We ran r2SCAN+rVV10 shifted to the HSE06 gap on NaTl$_3$Be$_2$Cl$_8$ (space group P$\bar{3}$m1) and found that its n$_{⊥c}$ (λ = 589 nm) is 1.91 and its refractive index n$_c$ at 589 nm is 1.95.
We ran r2SCAN+U+rVV10 shifted to the HSE06 gap on NaMnICl$_2$ (space group P2$_1$/m) and found that its index of refraction along b at a wavelength of 589 nm is 1.72, its n(589 nm) at 20° from c is 1.74 and its refractive index n at 36° from [100] (λ = 589 nm) is 1.81.
When CaMnTeO$_6$ (space group P$\bar{3}$1c) is calculated with r2SCAN+U shifted to the HSE06 gap, the n$_{⊥c}$ (λ = 589 nm) is 2.12 and the refractive index n$_c$ at 589 nm is 1.95.
We ran r2SCAN+rVV10 shifted to the HSE06 gap on C9H16B9NO (space group P-1) and found that its n (λ = 589 nm, E at 51° to b) is 1.72, its n(589 nm) at 37° from c is 1.90 and its refractive index n at 43° from [100] (λ = 589 nm) is 2.01.
When Fr$_3$Ge$_2$Cl$_7$ (space group I4/mmm) is calculated with r2SCAN+rVV10 shifted to the HSE06 gap, the n$_{⊥c}$ (λ = 589 nm) is 2.42 and the refractive index n$_c$ at 589 nm is 2.11.
When Cs$_2$Li$_2$HfPo$_4$ (space group C222) is calculated with r2SCAN+rVV10 shifted to the HSE06 gap, the refractive index along the a axis at 589 nm is 2.61, the index of refraction along b at a wavelength of 589 nm is 2.62 and the refractive index n$_c$ at 589 nm is 2.56.
We ran r2SCAN+rVV10 shifted to the HSE06 gap on Ba2Ca2P2Se (space group I4/mmm) and found that its n$_{⊥c}$ (λ = 589 nm) is 3.54 and its refractive index n$_c$ at 589 nm is 3.11.
When TlAuUS$_3$ (space group Cmcm) is calculated with r2SCAN+rVV10 shifted to the HSE06 gap, the refractive index along the a axis at 589 nm is 3.19, the index of refraction along b at a wavelength of 589 nm is 3.21 and the refractive index n$_c$ at 589 nm is 2.98.